Computed values

When Mg_In + H near the a-Al2O3/bixbyite-In2O3(001) interface (located in bixbyite-type In2O3 at a distance of 3.8 Å from interface 1) is calculated with HISS (remark: one site in one model; shallow levels aren't counted; the passivant doesn't stay bonded at the defect), the stable charge with the Fermi level at the VBM of bixbyite In2O3 is 2 e and the stable charge with the Fermi level at the CBM of bixbyite In2O3 is 0.00 e.